DFT results

Formula  Symmetry  Case  Functional  Result
AuMg4PtRh2  R-3m  -  GGA-PBEsol  ΔH_f -0.6 eV per atom
CaNb2O6Sr(100) slab  I-42m  film 5.6 angstroms in thickness  PBEsol+DMFT  max. long-lived d moment (PM state) 0.504 μ_B; largest equal-time local magnetic moment of any d shell 1.510 μ_B; effective mass enhancement 1.568